Calculated properties

LAK on r2SCAN geometries predicts that a Ga atom (bonded to 6 O; 3.71 Å from the defect) at an O vacancy (charge 0; the missing O was bonded to 1 In, 1 Ga and 2 Zn; nearest metals Zn at 1.6 Å, Zn at 1.7 Å, In at 2.1 Å, Ga at 2.9 Å and Ga at 3.7 Å) in amorphous In-Ga-Zn-O (In:Ga:Zn = 1:1:2) (remark: such values missed their lab check; a learned potential made the glass; includes a lasting rearrangement of the glass; the sign means little, as η is near 1) has a ⁷¹Ga C_Q of -14.0 MHz. DFT-PBEsol predicts that diffusion of the Ti self-interstitial along the (011) twin boundary in C54 TiSi2 (a shortest, c longest) (remark: not checked against measurements; a path might leave an antisite behind) has a diffusion barrier along [100] of 2.46 eV, a diffusion barrier along [01-1] of 1.07 eV, a lowest-direction migration energy relative to bulk of -0.02 eV and a migration barrier in the easiest direction minus the bulk's, plus the segregation energy of -1.87 eV. DFT-r2SCAN predicts that a Zn atom (bonded to 4 O; 3.25 Å from the defect) at interstitial H (charge -1; as H on metal; nearest metals Zn at 1.6 Å, Ga at 2.6 Å, Zn at 2.6 Å, Zn at 3.0 Å and Ga at 3.1 Å) in amorphous GaZnO_x (Ga/Zn = 1/1) (remark: not checked against measurements; a learned potential made the glass; usually not the lowest form at this charge; without the cell's charged background, about 0.2 eV higher per unit of positive charge; with the core hole its sign may differ) has an initial-state zinc 1s core-electron binding energy minus its mean value in the film without defects of 0.38 eV and an initial-state ΔBE(Zn 1s) vs. the same atom without the defect of 0.04 eV. r2SCAN + a Boltzmann size-effect model predicts that Ir ((001) single crystal, in-plane transport perpendicular to [110], fully diffuse surface scattering (p = 0)) has a film resistivity ρ at t = 5 nm, T = 295 K of 8.36 μΩ cm, a film resistivity ρ at t = 10 nm, T = 295 K of 6.59 μΩ cm and a film resistivity ρ at t = 20 nm, T = 295 K of 5.60 μΩ cm. transition-state theory on r2SCAN+rVV10 gives HfCl4 adsorbed on a full inhibitor layer of trimethoxy(propyl)silane (bound by Si(nPr)(OMe)3 + H* → SiC5H13O2* + CH4O; 2.5 per nm²), less one molecule per cell, on a-HfO₂ slab with 6.7 surface OH per nm² (1.19 nm² supercell, gas pressure 10 Pa) (remark: not checked against measurements; one patch of a glass that a learned potential made; with estimated vibrations) a log10 of the equilibrium fractional coverage by the intact molecule at 250 °C, ignoring reactions of 0.0. r2SCAN+rVV10 predicts that bis(ethylcyclopentadienyl)ruthenium adsorbed on a full inhibitor layer of trichloro(propyl)silane (bound by Si(nPr)Cl3 + H* → SiC3H7Cl2* + HCl; 2.6 per nm²) on amorphous Si3N4 with 4.3 NH2 and 4.3 NH per nm² (1.16 nm² cell) (remark: one patch of a glass that a learned potential made; the slab has a lower form) has a shortest distance from the molecule's H to an inhibitor's Cl of 2.69 Å, a Δz of the precursor's Ru from the undisturbed layer's top heavy atom, positive above it of 0.9 Å and a Q_Bader(adsorbate) of 0.01 e. PBE0-D3(BJ) predicts that the gas-phase reaction Hf(NMe2)4(NH3) → Hf(NMe2)4 + NH3 (remark: not checked against measurements) has a reaction enthalpy for bond cleavage at 298 K of 40.5 kJ mol⁻¹ and a ΔS(298 K, 1 bar) for the reaction of 147 J/(mol K). ωB97M-V//ωB97X-D3(BJ) gives gaseous CCl (name: chloromethylidyne radical) a C 2p AO contribution to the ionized MO (vertical ionization) of 75 %, a Cl 3p AO contribution to the ionized MO (vertical ionization) of 20 %, a proportion of the orbital losing an electron on vertical ionization that is not described by the free atoms' occupied shells of 4 % and a root-mean-square orbital radius r_rms of the electron removed by vertical ionization of 1.3 Å.